First-principles data

La5FeAg2, (010) thin film, about 12 Å thick (on the ordered crystal's own axes), with Y for the outermost La by r2SCAN → calculated band gap 0.00 eV